Calculated properties

We ran PBE on the (001) surface of FeSi-type OsSi in P213 (4.8 Å film) and found that its mean NN distance is 2.446 Å, its slab thickness d between the centres of the outermost atoms is 3.393 Å and its shortest interatomic distance d_min is 2.415 Å.
We ran r²SCAN on a (110)-oriented ordered Hf0.5Ti0.5N surface in P4/mmm (slab thickness = 4.4 Å) and found that its mean NN distance is 2.122 Å, its slab thickness d between the centres of the outermost atoms is 2.344 Å and its shortest interatomic distance d_min is 2.113 Å.
We ran PBEsol on a (100)-oriented YNbO4 surface in P2_1 (slab thickness = 15.3 Å) and found that its mean NN distance is 1.995 Å, its slab thickness d between the centres of the outermost atoms is 14.72 Å and its shortest interatomic distance d_min is 1.817 Å.
We ran PBE+D3(BJ) on an isolated sheet of SnP2S6 in R3 (2L) and found that its mean NN distance is 2.095 Å, its distance between the outermost atomic planes is 9.745 Å and its mean layer spacing is 6.425 Å.
When a (100)-oriented Ag2CuSn surface in Pmn2_1 (slab thickness = 9.2 Å) is calculated with PBEsol, the mean NN distance is 2.765 Å, the slab thickness d between the centres of the outermost atoms is 7.126 Å and the shortest interatomic distance d_min is 2.666 Å.
We ran PBEsol on a (101)-oriented ThCr2Si2-type SrCo2P2 surface (slab thickness = 10.6 Å) and found that its mean NN distance is 2.338 Å, its slab thickness d between the centres of the outermost atoms is 9.613 Å and its shortest interatomic distance d_min is 2.100 Å.
We ran PBEsol on a (010)-oriented NbW4 surface in Fmmm (slab thickness = 9.0 Å) and found that its mean NN distance is 2.692 Å, its slab thickness d between the centres of the outermost atoms is 6.832 Å and its shortest interatomic distance d_min is 2.666 Å.
When a (10-11) film of NaNbO3 (about 9 Å thick, with Se for the outermost O) is calculated with PBE, the mean NN distance is 2.043 Å, the distance between the outermost atomic planes is 9.862 Å and the nearest-neighbor distance between a substituted site and the rest of the film is 2.404 Å.
We ran PBE on a (010)-oriented NbW2Mo surface in Imm2 (slab thickness = 6.8 Å) and found that its mean NN distance is 2.723 Å, its slab thickness d between the centres of the outermost atoms is 4.573 Å and its shortest interatomic distance d_min is 2.689 Å.
When an isolated sheet of orthorhombic SiP in Cmc2_1 (2L) is calculated with r²SCAN+D3(BJ), the mean NN distance is 2.257 Å, the distance between the outermost atomic planes is 11.53 Å and the mean layer spacing is 6.869 Å.
We ran PBE on a (100)-oriented ordered Cd0.2Hg0.8Te surface in I-4m2 (slab thickness = 9.4 Å) and found that its mean NN distance is 2.814 Å, its slab thickness d between the centres of the outermost atoms is 7.592 Å and its shortest interatomic distance d_min is 2.802 Å.
We ran PBE on a (11-20)-oriented ScZnInO4 surface in R3m (slab thickness = 6.9 Å) and found that its mean NN distance is 1.993 Å, its slab thickness d between the centres of the outermost atoms is 5.295 Å and its shortest interatomic distance d_min is 1.896 Å.
When a (110)-oriented PdPb4 surface in Ccce (slab thickness = 11.8 Å) is calculated with PBEsol, the mean NN distance is 2.796 Å, the slab thickness d between the centres of the outermost atoms is 10.67 Å and the shortest interatomic distance d_min is 2.761 Å.
We ran PBE on the (11-20) surface of PbCdSeTe in R3m (8.7 Å film) and found that its mean NN distance is 2.703 Å, its slab thickness d between the centres of the outermost atoms is 7.911 Å and its shortest interatomic distance d_min is 2.576 Å.
We ran r²SCAN on a (100)-oriented ordered Sc0.4In0.4Al0.2N surface in C2/m (slab thickness = 18.3 Å) and found that its mean NN distance is 2.149 Å, its slab thickness d between the centres of the outermost atoms is 17.39 Å and its shortest interatomic distance d_min is 1.877 Å.
When a (11-20)-oriented Ga2NAs surface in P3m1 (slab thickness = 7.1 Å) is calculated with r²SCAN, the mean NN distance is 2.031 Å, the slab thickness d between the centres of the outermost atoms is 6.627 Å and the shortest interatomic distance d_min is 1.864 Å.
We ran PBE on a thin (110)-oriented layer of TaB (thickness of about 11 Å, with substitution of the outermost Ta by Nb) and found that its mean NN distance is 2.258 Å, its distance between the outermost atomic planes is 9.796 Å and its nearest-neighbor distance between a substituted site and the rest of the film is 2.181 Å.
When a (001)-oriented c-Na3PS4 surface (slab thickness = 13.8 Å) is calculated with PBEsol, the mean NN distance is 2.341 Å, the slab thickness d between the centres of the outermost atoms is 12.90 Å and the shortest interatomic distance d_min is 2.045 Å.
We ran PBE on a thin (110)-oriented layer of ZnTe (thickness of about 9 Å, with substitution of the outermost Te by Se) and found that its mean NN distance is 2.512 Å, its distance between the outermost atomic planes is 6.445 Å and its nearest-neighbor distance between a substituted site and the rest of the film is 2.459 Å.
When a (11-20)-oriented ordered Cs0.5K0.5Br surface in R-3m (slab thickness = 5.0 Å) is calculated with PBE, the mean NN distance is 3.244 Å, the slab thickness d between the centres of the outermost atoms is 2.649 Å and the shortest interatomic distance d_min is 3.165 Å.
We ran PBEsol on the (100) surface of MnCoSi in Pnma (5.6 Å film) and found that its mean NN distance is 2.270 Å, its slab thickness d between the centres of the outermost atoms is 4.850 Å and its shortest interatomic distance d_min is 2.168 Å.
We ran PBEsol on the (010) surface of Bi3SbS3Te3 in Cm (6.3 Å film) and found that its mean NN distance is 2.651 Å, its slab thickness d between the centres of the outermost atoms is 5.672 Å and its shortest interatomic distance d_min is 2.378 Å.
We ran r²SCAN on the (100) surface of InAl2SbAs2 in Imm2 (6.3 Å film) and found that its mean NN distance is 2.525 Å, its slab thickness d between the centres of the outermost atoms is 5.100 Å and its shortest interatomic distance d_min is 2.445 Å.
When the (001) surface of Na2S in Pnma (12.5 Å film) is calculated with PBEsol, the mean NN distance is 2.714 Å, the slab thickness d between the centres of the outermost atoms is 10.81 Å and the shortest interatomic distance d_min is 2.645 Å.
We ran PBEsol on a (010)-oriented ZrTi2N3 surface in Immm (slab thickness = 8.7 Å) and found that its mean NN distance is 2.078 Å, its slab thickness d between the centres of the outermost atoms is 6.583 Å and its shortest interatomic distance d_min is 2.008 Å.
We ran r²SCAN+D3(BJ) on an isolated sheet of ordered Hf0.75Zr0.25Se2 in C2/m (2L) and found that its mean NN distance is 2.665 Å, its distance between the outermost atomic planes is 9.329 Å and its mean layer spacing is 6.212 Å.
When a (110)-oriented rock-salt ZrN surface in Fm-3m (slab thickness = 4.8 Å) is calculated with PBEsol, the mean NN distance is 2.208 Å, the slab thickness d between the centres of the outermost atoms is 3.080 Å and the shortest interatomic distance d_min is 2.189 Å.
We ran PBEsol on an isolated sheet of Ge2MoSiO6 and found that its mean NN distance is 1.865 Å, its distance between the outermost atomic planes is 3.998 Å, its unit cell dimension a is 4.939 Å, its mean Mo–neighbor distance (6 nearest neighbors) is 2.005 Å and its mean Si–neighbor distance (6 nearest neighbors) is 1.810 Å.
We ran PBEsol on an isolated sheet of HgSbSe3 and found that its mean NN distance is 2.536 Å, its distance between the outermost atomic planes is 5.252 Å, its unit cell dimension a is 6.585 Å, its cell length b is 6.692 Å and its mean nearest-neighbor distance d_NN(Se) is 2.522 Å.
When a (10-10)-oriented wurtzite BP surface (slab thickness = 11.0 Å) is calculated with PBEsol, the mean NN distance is 1.912 Å, the slab thickness d between the centres of the outermost atoms is 9.190 Å and the shortest interatomic distance d_min is 1.825 Å.
We ran PBEsol on a (10-10)-oriented TaMoN2 surface in P-3m1 (slab thickness = 5.0 Å) and found that its mean NN distance is 2.105 Å, its slab thickness d between the centres of the outermost atoms is 3.747 Å and its shortest interatomic distance d_min is 2.095 Å.
We ran PBE on a (11-20)-oriented TiTa2NbC4 surface in R3m (slab thickness = 4.7 Å) and found that its mean NN distance is 2.153 Å, its slab thickness d between the centres of the outermost atoms is 3.236 Å and its shortest interatomic distance d_min is 2.091 Å.